Calculated properties

Crystal; Space group; Method; Remark; Result
BeGaSiN3; P21; a calculation of effective masses (r²SCAN on HSE06's structure, without spin-orbit coupling); or more; largest principal effective mass of holes 50 m_0
AlCrO₃; #161; DFT-r2SCAN; -; "largest principal effective mass of holes 6.19 m_0; vertical energy spacing from the valence band edge to the next band below 0.20 eV; closest approach in energy of the top valence band to the next lower band around the VBM 0.00 eV; splitting between the spin-up and spin-down valence band maxima 1.76 eV"
Al₂Se₃; #9; DFT-r2SCAN; -; "largest principal effective mass of holes 5.05 m_0; vertical energy spacing from the valence band edge to the next band below 0.91 eV; closest approach in energy of the top valence band to the next lower band around the VBM 0.59 eV; splitting between the spin-up and spin-down valence band maxima 0.00 eV"
CsKAgNbS₄; #15; DFT-r2SCAN; or more; largest principal effective mass of holes 50 m_0
orthorhombic perovskite KNbO₃; -; DFT-r2SCAN; -; "largest principal effective mass of holes 2.59 m_0; vertical energy spacing from the valence band edge to the next band below 0.03 eV; closest approach in energy of the top valence band to the next lower band around the VBM 0.02 eV; splitting between the spin-up and spin-down valence band maxima 0.00 eV"
NaPrO₂; #141; r²SCAN+rVV10; or more; largest principal effective mass of holes 50 m_0
Ag₃₁SbO₁₆N₁₆S₈; #1; DFT-r2SCAN; -; "largest principal effective mass of holes 24.13 m_0; vertical energy spacing from the valence band edge to the next band below 0.70 eV; closest approach in energy of the top valence band to the next lower band around the VBM 0.44 eV; splitting between the spin-up and spin-down valence band maxima 0.00 eV"
LiCuBeAl₂S₅; #4; DFT-r2SCAN; or more; largest principal effective mass of holes 50 m_0
Cs₁₂Ag₆Bi₅AuCl₃₆; #12; DFT-r2SCAN; -; "largest principal effective mass of holes 1.28 m_0; vertical energy spacing from the valence band edge to the next band below 0.57 eV; closest approach in energy of the top valence band to the next lower band around the VBM 0.39 eV; splitting between the spin-up and spin-down valence band maxima 0.00 eV"
Ge₃Sb₂O₉; #176; DFT-r2SCAN; -; "largest principal effective mass of holes 2.46 m_0; vertical energy spacing from the valence band edge to the next band below 0.55 eV; closest approach in energy of the top valence band to the next lower band around the VBM 0.34 eV; splitting between the spin-up and spin-down valence band maxima 0.00 eV"
Zn₈Ge₆IrNbO₂₄; #2; DFT-r2SCAN; or more; largest principal effective mass of holes 50 m_0
Cu₃Ga₄Al₇O₁₈; #12; DFT-r2SCAN; or more; largest principal effective mass of holes 50 m_0
Be₂Si₃CN₄; #36; a calculation of effective masses (r²SCAN on HSE06's structure, without spin-orbit coupling); or more; largest principal effective mass of holes 50 m_0